Co on Al's site in wurtzite AlN (space group P63mc) (charge -1, spin 3/2, about C3v symmetry, nucleus: Al with 4 N at 1.84 to 1.91 Å, 3.06 Å from the atom with the most spin, mean of 3 alike) was studied in hybrid DFT (HSE06) (remark: the isotropic part lacks core polarization), where its isotropic ²⁷Al hyperfine coupling a equals 1.38 MHz and its axial ²⁷Al hyperfine coupling b (A∥ = a + 2b) equals 0.66 MHz. Within B3LYP-D4/C-PCM, the second intermediate in the aqueous cleavage of the Ge-Ge bond of Ge(GeH3)(OH)2-GeH3 (a cluster model of germanium) by OH⁻ (6 further explicit waters, etchant at 1 mol/L, associative path; at this point: with the bond broken and a new group on the center) is found to have a Ge-Ge distance (bond to the leaving group) of 4.201 Å. F_O in amorphous In-Ga-Zn-O (In:Ga:Zn = 2:1:1) (O site, pre-defect bonds 1.86/1.90 Å to Ga and 2.05 Å to In, EF = EC, vs. ½F2 and ½O2) was studied in DD-PBE0 (remark: a learned potential made the glass; not checked against measurements; one site in one model; includes a lasting rearrangement of the glass), where its formation energy (charge +1) equals -0.75 eV. An O atom (bonded to 3 Ga; 3.80 Å from the defect) at an O vacancy holding two H (charge +2; as one H on metal and a hydroxyl; the missing O was bonded to 1 In, 1 Ga and 1 Zn; nearest metals Ga at 2.0 Å, In at 2.2 Å, Zn at 2.2 Å, Ga at 3.2 Å and Ga at 3.8 Å) in In-Ga-Zn oxide (amorphous, 1:4:1 metal atomic ratio) was studied in HSE06 on r2SCAN geometries (remark: such values missed their lab check; a learned potential made the glass), where its quadrupole coupling C_Q of ¹⁷O equals 5.37 MHz.